wurtzite GaN, interstitial Pt (Pt_i), in the q = 0 charge state by r2SCAN meta-GGA → Bader charge of Ga (one atom 4.6 Å from the defect's centre) 1.61 e, Bader charge of Ga (one atom 4.8 Å from the defect's centre) 1.60 e